Simulation summary

Compound & Symmetry & Method & Remark & Result \\
\hline
tetragonal CaLa$_{2}$S$_{4}$ (calcium lanthanum sulfide) & I-42d, #122 & r2SCAN meta-GGA & - & mean energy of the longitudinal polar phonons 36 meV \\
monoclinic NiP$_{2}$Se$_{6}$ & C2, #5 & r2SCAN+rVV10 and r2SCAN & signs depend on the cell's orientation & piezoelectric stress coefficient e$_{34}$ -0.01 C/m2; piezoelectric stress coefficient e$_{36}$ 0.05 C/m2 \\
cubic CuTi$_{4}$S$_{8}$ (copper titanium sulfide) & F-43m, #216 & r2SCAN meta-GGA & - & highest phonon energy ħω_max 50 meV \\
orthorhombic CrHPO$_{3}$·2H$_{2}$O & P2$_{1}$2$_{1}$2$_{1}$, #19 & r2SCAN+U and HSE06 & - & strongest infrared line wavenumber 3109 cm-1; IR intensity of the most intense mode 1639 km/mol; total infrared intensity 10923 km/mol; wavenumber of the highest-lying longitudinal polar phonon 3643 cm-1 \\